Q: What does DD-r2SCAN give for an O interstitial in A-type lanthana (spin magnetic moments of 1 and 0 μB in charge states +1 and 0, respectively) (remark: one charge is never the lowest (negative U); such values missed their lab check)?
A: The effective phonon energy at charge +1, +1/0 configuration coordinate is 22 meV, the E_rel (q = 0, from the q = +1 geometry) is 1.36 eV, the Huang-Rhys parameter for charge state 0, from the relaxed geometry of charge state +1 is 44, the effective phonon energy at charge 0, +1/0 configuration coordinate is 27 meV and the emission FWHM at 0 K for electron capture in charge state +1 is 0.50 eV.